Calculated properties

formula	space group	case	method	work function φ [eV]
monoclinic CrNb₂Se₄	#12	(2 0 -1) facet	r2SCAN+rVV10	4.74
LiNiPd2	P4/mmm	(101) surface	DFT-PBEsol	4.50
Ba3Sn4Ge2	P-3m1	(01-13) surface	DFT-r2SCAN	3.55
orthorhombic MnFe₂B	#62	(1 2 2) facet	DFT-PBEsol	4.65
ZnGeSb2	Pmma	(101) surface	r2SCAN+rVV10	4.79
orthorhombic Pd₂CoSi	#62	(1 1 0) facet	DFT-r2SCAN	4.74
MnS2	Pnnm	(101) surface	r2SCAN+rVV10	5.55
hexagonal ScZn₂	#194	(10-12) facet	DFT-r2SCAN	3.51
Mn4Si2B	I4/mmm	(110) surface	DFT-r2SCAN	3.87
trigonal ScVTe₂	#164	(20-21) facet	r2SCAN+rVV10	4.20
triclinic Mn₂Fe₅	#2	(1 2 -1) facet	DFT-r2SCAN	4.55
Co2FeAl	P4/mmm	(110) surface	DFT-r2SCAN	4.75
Fe3Ni2	C2/m	(112) surface	DFT-PBEsol	5.06
tetragonal LaCoC	#131	(1 0 2) facet, spin polarization neglected	DFT-PBEsol	2.61
rhombohedral Nb₂Cr₂C₃	#166	(01-18) facet	DFT-r2SCAN	3.94
tetragonal FeCoIr₂	#119	(1 1 1) facet	DFT-r2SCAN	4.85
orthorhombic NbIrCu	#62	(0 0 1) facet	DFT-r2SCAN	4.76
trigonal Cr₂Ru₃Al	#164	(21-32) facet	DFT-PBEsol	4.42
VNiB	Pnma	(112) surface, no spin	DFT-r2SCAN	4.78
trigonal BaSn₂	#164	(10-11) facet	DFT-r2SCAN	3.39
Fe2CuBe2Al	P4/mmm	(103) surface	DFT-r2SCAN	4.93
tetragonal Ba₂Sb	#139	(1 0 1) facet	r2SCAN+rVV10	2.14
monoclinic Ti₂BC	#12	(4 0 -3) facet	DFT-r2SCAN	4.02
trigonal TiAg₂	#164	(0001) facet	r2SCAN+D4	3.74